Calculated properties

VPS3 (R-3)
functional: r2SCAN+rVV10
magnetic moment per atom: 0.00 μ_B/atom

Ni2Cr2Se5 (C2/m)
functional: r2SCAN+rVV10
theoretical density: 6.15 g cm⁻³
signed distance to the hull of all other phases (positive above): 59 meV/atom
cohesive energy (E_coh): 3.99 eV atom⁻¹